According to optB88-vdW//rev-vdW-DF2, CH$_{3}$OH* → CH$_{2}$OH* + H* on Cp-precovered Ir(111) (1.9 Cp/nm²) (lateral cell area: 1.61 nm²) (remark: the same calculation in rev-vdW-DF2 missed its lab check on clean surfaces' barriers; the layer has a lower arrangement that the search missed; it binds differently on the clean surface; the clean surface's cell may differ in width) has an energy of the transition state less that on the clean surface, both relative to the gas of 0.15 eV.
At the rev-vdW-DF2 level, the reaction HCOOH* → HCO* + OH* on Rh(111) precovered with 2.5 Me-amd per nm² (1.57 nm² cell, Me-amd: N,N'-dimethylacetamidinate) (remark: this method missed its lab check on clean surfaces' barriers; the barrier may be too high, as the path starts above the reactants' lowest state; the clean surface's value is doubtful; the clean surface's cell may differ in width) shows an energy of the transition state less that on the clean surface, both relative to the gas of -0.12 eV.
According to rev-vdW-DF2, the reaction Me-amd* → CH3NC(CH3)NCH2* + H* on Ru(10-15) precovered with 17.7 Si per nm² (1.35 nm² cell, Me-amd: N,N'-dimethylacetamidinate) (remark: this method missed its lab check on clean surfaces' barriers; the surface itself rearranges; the layer is metastable; a lower path, on which other bonds change too, may exist) has an energy of the transition state less that on the clean surface, both relative to the gas of 1.36 eV.
At the rev-vdW-DF2 level, CH$_{3}$CH$_{2}$I* → CH$_{3}$CHI* + H* on Mo(110) precovered with 1.8 CH$_{2}$CHCHCH$_{2}$/nm² (lateral cell area: 1.12 nm²) (remark: this method missed its lab check on clean surfaces' barriers; the layer has a lower arrangement that the search missed; the clean surface's value is doubtful; only an estimate, as no saddle converged; a reactant or product has no intact minimum; further bonds break past the saddle) shows an energy of the transition state less that on the clean surface, both relative to the gas of 0.03 eV.